Calculated properties

r²SCAN+rVV10 predicts that orthorhombic CsK2Sn2Cl7 [#44] has an electron DOS mass m_de of 1.6 m_0, a 300 K effective density of conduction-band states N_C of 5.1e+19 cm^-3, a CB1–CB2 separation of 0.28 eV, an effective mass of holes of 0.66 m_0, a m_dh* of 1.5 m_0 and a N_V (300 K) of 4.8e+19 cm^-3.

r²SCAN+U gives cubic Cs2SrCoF6 [#225] an electron DOS mass m_de of 9.2 m_0, a 300 K effective density of conduction-band states N_C of 7e+20 cm^-3, a splitting between the lowest CB and the next like-spin CB of 1.03 eV, an opposite-spin CB edge relative to the overall CB minimum of 1.12 eV, a m_dh* of 32 m_0 and a N_V (300 K) of 4.5e+21 cm^-3.